DFT results

gas-phase reaction SiH3N(C(CH3)(NCH3))(CH3) → SiHN(C(CH3)(NCH3))(CH3) + H2 by RPBE//PBE0-D3(BJ) (remark: not checked against measurements) -> heat of reaction, ΔH, at 298 K 86.3 kJ mol⁻¹
gas-phase reaction SbH2(tBu) → SbH + isobutane by PBE0-D3(BJ) (remark: not checked against measurements) -> ΔrH(298 K) 65.7 kJ mol⁻¹, entropy change of the reaction at 298 K and 1 bar 138 J/(mol K)
gas-phase protolysis Ir(MeCp)(cod) + HCOOH → Ir(HCOO)(cod) + MeCpH, MeCpH: 1-methylcyclopentadiene, cod: 1,5-cyclooctadiene by r2SCAN-D4//ωB97X-D3(BJ) (remark: the same calculation in ωB97M-V missed its lab check on transition metals' reaction enthalpies) -> reaction enthalpy ΔHr (298 K) 72.3 kJ mol⁻¹
abstraction reaction SiH2Cl2 + SiCl3 → SiH2Cl + SiCl4 in the gas phase by PBE0-D3(BJ)//ωB97X-D3(BJ) -> reaction enthalpy ΔHr (298 K) 6.8 kJ mol⁻¹